When AgHgOI (space group Pmma) is calculated with r2SCAN+rVV10, the net spin moment is 0.0 μB/atom.
When GdTiAsO$_6$ (space group P312) is calculated with r2SCAN+U (remark: the magnetic order is undecided), the maximum local magnetic moment is 6.88 μ_B, the magnetisation μ$_{0M}$ is 0.76 T and the energy by which FM order is favored over the best competing order is 0.0 meV per magnetic atom.
When AgCrZrSe$_4$ (space group Imma) is calculated with r2SCAN, the calculated direct band gap is 0.58 eV.
We ran HSE06 on NSe$_2$Br$_3$ (space group P2$_1$/m) and found that its calculated direct band gap is 2.13 eV.
We ran r2SCAN+rVV10 on Y$_4$Th$_3$Te$_{12}$ (space group Cm) and found that its mass density is 6.10 g cm⁻³ and its cohesive energy E$_c$ is 5.00 eV per atom.
When Na$_2$Be$_2$Si$_3$O$_9$ (space group Pnma) is calculated with r2SCAN, the mean atomic volume is 12 Å³ per atom.
When RbNaFe2O4 (space group I-4) is calculated with r2SCAN, the mass density is 3.88 g cm⁻³, the decomposition energy ΔE$_d$ (compound minus competing phases) is 62 meV/atom and the cohesive energy E$_c$ is 4.54 eV per atom.
We ran HSE06 on KNbBr$_6$ (space group I$\bar{4}$) and found that its calculated E$_{gap}$ is 2.4 eV.
We ran r2SCAN on YCu$_5$O$_8$Cl (space group Immm) and found that its maximum local magnetic moment is 0.47 μ_B, its magnetisation μ$_{0M}$ is 0.00 T, its unsigned degree of spin polarisation at E$_F$ is 0.0 % and its energy by which FM order is favored over the best competing order is -7 meV per magnetic atom.
We ran r2SCAN on AgScSn$_2$S$_6$ (space group C2/m) and found that its mean atomic volume is 22 Å³ per atom.
When NaVBr$_3$ (space group R32) is calculated with r2SCAN+rVV10, the net spin moment is 0.0 μB/atom.
When PbSnO$_3$ (space group P6$_3$22) is calculated with r2SCAN, the net spin moment is 0.0 μB/atom.